Task: estimate the DD-RSH-CAM result for V_O in LaTaO4 in Cmc21 (site 4a at 0 0.09 0.58) (remark: further charges may be stable; The perfect crystal gains by a distortion that a defect or a carrier set off in the larger supercell, so it is probably unstable at 0 K, and these numbers are for the undistorted form).
Answer: (+2/+1) defect level above the top of the valence band 4.82 eV, (+2/+1) defect level below the bottom of the conduction band 1.32 eV, (+1/0) defect level above the top of the valence band 4.94 eV and (+1/0) defect level below the bottom of the conduction band 1.20 eV

Task: estimate the r2SCAN result for the F_O-Sb_Ge complex in tetragonal GeO2.
Answer: (+2/0) defect level above the top of the valence band 2.43 eV

Task: estimate the HSE06 result for S vacancy in NaInSnS4 in I-4 (remark: further charges may be stable).
Answer: (+2/0) defect level above the top of the valence band 1.22 eV, (+2/0) defect level below the bottom of the conduction band 1.96 eV, (0/−2) defect level above the top of the valence band 3.00 eV and (0/−2) defect level below the bottom of the conduction band 0.17 eV

Q: What does HSE06 give for H vacancy in LiTlHPO3 in C2 (remark: further charges may be stable)?
A: The (+1/−1) defect level above the top of the valence band is 3.22 eV, the (+1/−1) defect level below the bottom of the conduction band is 1.92 eV, the (−1/−3) defect level above the top of the valence band is 4.86 eV and the (−1/−3) defect level below the bottom of the conduction band is 0.28 eV.

Task: estimate the r²SCAN with HSE06 band edges result for V_O in Sr7Hf(BO3)6 in R-3 (site 18f at 0.01 0.74 0.8).
Answer: (+2/+1) defect level above the top of the valence band 2.97 eV, (+2/+1) defect level below the bottom of the conduction band 3.16 eV, (+1/0) defect level above the top of the valence band 3.54 eV, (+1/0) defect level below the bottom of the conduction band 2.58 eV, (0/−1) defect level above the top of the valence band 5.73 eV and (0/−1) defect level below the bottom of the conduction band 0.40 eV

Q: What does HSE06 give for Mg_Cu in Cu2ZnGeTe4 in I-4 (site 2c at 0 0.5 0.25)?
A: The (+1/0) defect level above the top of the valence band is 0.53 eV and the (+1/0) defect level below the bottom of the conduction band is 0.01 eV.

Q: What does HSE06 give for Cu_i in γ-TeO2?
A: The (+2/+1) defect level above the top of the valence band is 1.63 eV, the (+2/+1) defect level below the bottom of the conduction band is 2.62 eV, the (+1/−1) defect level above the top of the valence band is 3.30 eV and the (+1/−1) defect level below the bottom of the conduction band is 0.95 eV.

Q: What does DD-RSH-CAM give for V_O in CaGa2O4 in Pna21 (site 4a at 0.09 0.13 0.52) (remark: further charges may be stable)?
A: The (+2/0) defect level above the top of the valence band is 4.45 eV and the (+2/0) defect level below the bottom of the conduction band is 2.29 eV.